Computed values

CaZnSbH (R3m), (11-20) surface, 8.6 Å film / DFT (PBEsol) / surface energy σ: 0.55 J/m2